Computed values

Crystal	Space group	System	Method	Remark	Result
symmetric [010] tilt grain boundary on the (201) plane in beta-tin	-	-	r2SCAN	not checked against measurements	ideal work of cleavage of the bulk crystal on the GB planes 0.94 J m⁻²
tungsten carbide (WC)	P-6m2	vacancy-assisted Ni migration, substituting for C, as a complex with a vacant C site	optB86b-vdW on r2SCAN geometries	not checked against measurements; activation energies built on it missed their lab check	migration energy in the (001) plane 2.32 eV; upper bound on the 3D migration barrier 4.62 eV; peak energy of the highest impurity–vacancy exchange step, measured from the most strongly bound impurity–vacancy pair 0.08 eV
the gas-phase dissociation PdCp(allyl) → Pd(allyl) + Cp	-	-	r2SCAN-D4//ωB97X-D3(BJ)	not checked against measurements	0 K bond dissociation energy 3.25 eV
monoclinic (P21/c) ZrO2 with Al on 12.5% of the cation sites and compensating vacancies on 3.12% of the O sites, with the dopants filling adjacent cation planes in turn, normal to the polar phase's a axis	-	no external stress, supercell composition Zr28Al4O62	HSE06	not checked against measurements	shortest edge length of the pseudo-cubic unit cell 5.135 Å; intermediate edge length of the pseudocubic cell 5.137 Å; longest pseudocubic lattice parameter 5.291 Å
HfO2	Pca21	Ti on Hf's site, in its lowest form at each charge	r2SCAN	the supercell may bias an open shell's anisotropy; not checked against measurements	change in formation energy per unit tensile biaxial strain in the (001) plane for charge state -2 with the Fermi level at the valence band maximum -40 meV/%; slope of defect formation energy vs. tensile strain, uniaxial stress along [100], charge -2, Fermi level at the valence band edge 32 meV/%
the reaction CH3C(N)NC* → CH3CN* + CN* on Ir(111)	-	-	optB88-vdW//rev-vdW-DF2	not checked against measurements	reaction energy relative to isolated adsorbed species, without coadsorbate interactions 0.46 eV
Cu on Ta's site in amorphous Ta50Si20N30	-	mean over sites	r2SCAN	not checked against measurements; a learned potential made the glass	E_f of the substitutional defect relative to bulk Cu and bulk Ta 1.72 eV
SiC	F-43m	Sb on Si's site at the coherent twin boundary on (111), a rotation twin, charge +1	r2SCAN	not checked against measurements	dopant segregation energy at the site closest to the fault plane, taken from the side of the polar fault with the lower dopant energy, negative values meaning segregation is favored 0.078 eV; dopant segregation energy at the most favorable site near the fault, taken from the side of the polar fault with the lower dopant energy, negative values meaning segregation is favored -0.002 eV
surface step CH3CHCCCH2(ads) → CH3CCCCH2(ads) + H(ads) on CsCl-structured RuSi(110) with mixed Ru/Si termination	-	-	harmonic transition-state theory on rev-vdW-DF2	this method missed its lab check on barriers	log10(k_1/s⁻¹), forward step, T = 200 °C 2.5; log10(k_1/s⁻¹), forward step, T = 300 °C 4.4; log10(k_1/s⁻¹), forward step, T = 400 °C 5.7; log10 k_b (s⁻¹ per site, unit coverages) at 300 °C 10.7; log10 of the reactive sticking probability at 300 °C 0.0
the reaction MoCl5* + SiH3* → MoCl4* + SiH3Cl* on Si-terminated Mo3Si(110)	-	-	harmonic transition-state theory on rev-vdW-DF2	this method missed its lab check on barriers; close to its periodic image, so may depend on the cell's size	lg(k_f/s⁻¹) at 200 °C, site-normalised, unit coverages 2.7; lg(k_f/s⁻¹) at 300 °C, site-normalised, unit coverages 4.5; lg(k_f/s⁻¹) at 400 °C, site-normalised, unit coverages 5.7; log10 k_b (s⁻¹ per site, unit coverages) at 300 °C 0.2
the transition state in the aqueous cleavage of the Si-O bond of Si(CH3)3-OSiH3 (a cluster model of a low-k organosilicate) by H2F3⁻	-	3 further explicit waters, etchant at 1 mol/L, direct path with no adduct; at this point: Si-F forms, Si-O breaks and 2 H transfers	ωB97M-V/SMD//B3LYP-D4	-	Wiberg bond index (WBI) for the Si-O bond to the departing group 0.44; q_IAO(central Si) 1.53 e; partial charge on the leaving oxygen from intrinsic atomic orbital analysis -0.93 e; bond order (Wiberg) of the nascent Si–F bond 0.25
a-In-Ga-O (In:Ga = 1:2) containing an O_i defect	-	Fermi level at the CBM, chemical potential set by ½O2, site forming a peroxide-type O–O dimer in the 0 charge state, with Ga neighbors at 1.91 and 1.94 Å from one atom and 1.99 and 2.03 Å from the other	HISS	a learned potential made the glass; not checked against measurements, and a related check on crystals missed; a single hole may be bound too weakly; one site in one model	formation energy of the defect in the -1 charge state 0.14 eV
*Ta(NH2)I4 + *H → *Ta(NH2)I3 + *HI step over N-terminated ε-phase TaN(10-11)	-	-	r2SCAN+rVV10//rev-vdW-DF2	this method puts whole depositions too far uphill	reaction energy relative to isolated adsorbed species, without coadsorbate interactions 1.35 eV
hydroxylated (-111) surface of monoclinic ZrO2 with 4.5 bridging OH groups per nm²	-	surface O atom (bonded to H and Zr; accepting an H bond from N; 0.4 Å above the adsorbate-free surface's top heavy atom) beside intact adsorbed SiMe3(NHSiMe3), 0.75 nm⁻² coverage	r2SCAN on r2SCAN+rVV10 geometries	a bond of the surface opens	ground-state QTAIM charge of O -1.28 e; Bader charge on core-ionised O, counting the hole's positive charge -0.80 e
gaseous nPr	-	name: propyl radical	CCSD(T)//ωB97X-D3(BJ)	the ion is at best metastable	adiabatic electron affinity -0.02 eV
titanium disilicide (TiSi2)	Cmcm	V_Si[0] defect, most favorable of the nonequivalent Si sites, with pure Si as the reference for the removed atom	r2SCAN+rVV10 on rescaled r2SCAN geometries	not checked against measurements	E_form 0.80 eV
indium(III) phosphide (InP)	F-43m	90° Shockley partial dislocation, Burgers vector 1/6⟨112⟩, line along ⟨110⟩, glide plane (111), core structure: glide set, with the double-period reconstruction, dipole array with cores 20 Å apart	r2SCAN	not checked against measurements	dislocation core energy per unit length (core radius r_c = b), average of the In and P cores 0.187 eV/Å; average line energy of the In- and P-terminated dislocation cores, sum of core, elastic strain and fault terms 0.484 eV/Å; prelogarithmic factor Kb²/4π 0.140 eV/Å; dislocation excess volume per unit length (average of In and P cores) -0.1 Å³/Å
Hf-doped SrTiO3 perovskite (1 Hf replacing Ti per 4 f.u.)	-	epitaxial (111) film, -2% in-plane biaxial strain, P1 symmetry	r2SCAN+rVV10	not checked against measurements; for one orientation of the dopants	O contribution to the valence band maximum 0.97; Ti weight at the conduction band minimum (CBM) 0.95
outward diffusion of N at the Al/Ir-terminated IrAl(110) surface	-	2.0 N atoms/nm², from its most stable site 2.15 to 4.3 Å deep to that up to 2.15 Å deep	BEEF-vdW + harmonic transition-state theory on rescaled rev-vdW-DF2 geometries and vibrations	not checked against measurements; a whole plane shifted sideways, so it may depend on the slab's size	log₁₀ rate constant (s⁻¹) at 200 °C 9.9; log₁₀ rate constant (s⁻¹) at 300 °C 10.4; log₁₀ rate constant (s⁻¹) at 400 °C 10.8
isolated slab of 4 cation layers cleaved from bulk Fm-3m fluorite CeO2 parallel to (111)	-	clean surface	r2SCAN+rVV10	the same calculation in HSE06 missed its lab check; the k-mesh can miss a band edge	average bulk-referenced IP of the two surfaces 6.67 eV
lutetium and niobium co-doped HfO2, antipolar orthorhombic phase (Pbca), at 6.25% and 6.25% of cation sites, respectively	-	relaxed lattice parameters and positions (zero stress), one Hf28Lu2Nb2O64 SQS, no configurational averaging	r2SCAN+rVV10	-	effective number of nearest neighbors of O 3.4; d_mean(O), bond length 2.129 Å
the reaction CNH2* → CNH* + H* on N/Ti-terminated TiN(100)	-	-	r2SCAN+rVV10//rev-vdW-DF2	not checked against measurements	reaction energy relative to isolated adsorbed species, without coadsorbate interactions 0.06 eV
Pd2PbBi	Cmc21	DFT-r2SCAN optimised structure, b_0 < a_0 < c_0	LAK	-	ρ₀λ product along a (constant mean free path approximation) 19.5 ×10⁻¹⁶ Ω m²; product of bulk resistivity and electron mean free path for current along b, with constant mean free path 18.8 ×10⁻¹⁶ Ω m²; ρλ along the c axis at constant λ 26.5 ×10⁻¹⁶ Ω m²; ρ×λ figure of merit (constant mean free path, from the isotropic average of the conductivity tensor) 21.1 ×10⁻¹⁶ Ω m²
MnP-type nickel monosilicide	-	vacancy-assisted diffusion of substitutional Au on Ni sites, path: the lowest for long-range travel along one line	r2SCAN	a rival form or path lies close; not checked against measurements	ΔV_m (> 0 if the migration barrier rises under compression) 2.9 Å³; slope of migration energy vs. tensile biaxial strain in the (001) plane -7 meV/%; strain sensitivity of the diffusion (migration) barrier, ∂E_m/∂ε, uniaxial stress along [100], tension positive 15 meV/%